DFT results

[DFT-LDA] cubic nickel (Ni) (Fm-3m), (111) surface plane, 12.2 Å thick film: E_vac − EF = 5.45 eV; vs experiment: work function 5.2 eV ((111) face)